First-principles data

1. RbAsSe3 [Immm]: HSE06 hybrid DFT E$_{f}$ -0.5 eV atom⁻¹
2. tetragonal ScYSbAsO$_{8}$ [I$\bar{4}$m2]: DFT (PBEsol) E$_{f}$ -2.3 eV atom⁻¹
3. rhombohedral MoCoMn$_{2}$O$_{6}$ [R3]: optB88-vdW (remark: doubtful: it includes the strain energy of another functional's geometry) E$_{f}$ -1.7 eV atom⁻¹
4. orthorhombic SrLaSb$_{2}$As$_{2}$ [Amm2]: r2SCAN meta-GGA E$_{f}$ -1.0 eV atom⁻¹
5. hexagonal GaTi$_{4}$GeN$_{2}$ [P$\bar{6}$m2]: r2SCAN meta-GGA E$_{f}$ -1.3 eV atom⁻¹
6. hexagonal ZnAuNb$_{4}$C$_{2}$ [P$\bar{6}$m2]: r2SCAN meta-GGA E$_{f}$ -0.5 eV atom⁻¹
7. cubic AlScF$_{6}$ [Fm$\bar{3}$m]: TM E$_{f}$ -3.8 eV atom⁻¹
8. Sc2AuAg [P4/mmm]: DFT (PBEsol) E$_{f}$ -0.6 eV atom⁻¹
9. tetragonal AuCoBa$_{2}$N [P4/mmm]: DFT-LDA E$_{f}$ -0.7 eV atom⁻¹
10. trigonal Ti$_{2}$HfC$_{2}$N [P3m1]: SCAN E$_{f}$ -1.4 eV atom⁻¹
11. tetragonal NiIrW$_{2}$ [P4/mmm]: r2SCAN meta-GGA E$_{f}$ 0.0 eV atom⁻¹
12. rhombohedral Ta$_{3}$WZr$_{2}$ [R$\bar{3}$m]: PET-OMat-S (machine-learned potential) E$_{f}$ 0.0 eV atom⁻¹
13. monoclinic Ga$_{2}$CuLiSe$_{2}$S$_{2}$ [C2]: rMS-RPBEl (remark: doubtful: it includes the strain energy of another functional's geometry) E$_{f}$ -0.7 eV atom⁻¹
14. ZrNb2Si2C5 [R3m]: r2SCAN meta-GGA E$_{f}$ 0.0 eV atom⁻¹
15. tetragonal Ru$_{2}$VTiSi$_{4}$ [P4/mmm]: r2SCAN meta-GGA E$_{f}$ -0.4 eV atom⁻¹
16. tetragonal VPbO$_{2}$H [P4/mmm]: SOGGA (remark: not the ground state; doubtful) E$_{f}$ -1.2 eV atom⁻¹